DFT results

Pb₂AuI₇ in #2; r2SCAN+rVV10; magnetic moment: 0.00 μ_B/atom
Ni2V4O9 in P-3c1; DFT-HSE06; magnetic moment: 0.00 μ_B/atom
Rh2SnAs in P21/c; DFT-r2SCAN; magnetic moment: 0.00 μ_B/atom
Sr₃Pd₂As₃ in #63; DFT-r2SCAN; magnetic moment: 0.00 μ_B/atom
CaTi₈Sn₁₅O₃₂ in #8; r2SCANh; magnetic moment: 0.00 μ_B/atom
Li2HgSiO4 in Pmn21; r2SCAN+rVV10; magnetic moment: 0.00 μ_B/atom
HfZr5N4 in C2/m; DFT-r2SCAN; magnetic moment: 0.00 μ_B/atom
VSb₂ in #140; DFT-r2SCAN; magnetic moment: 0.00 μ_B/atom